Computed values

When an O atom (bonded to 2 Ga and 1 Zn; to 2 Ga and 2 Zn without the defect; 2.68 Å from the defect) at an O vacancy (charge +2; the missing O was bonded to 1 In and 2 Ga; nearest metals Ga at 1.9 Å, Ga at 2.2 Å, In at 2.3 Å, Zn at 2.8 Å and Zn at 2.9 Å) in amorphous-phase InGaZnO4 is calculated with LAK on r2SCAN geometries (remark: such values missed their lab check; a learned potential made the glass), the quadrupole coupling C_Q of ¹⁷O is 5.12 MHz.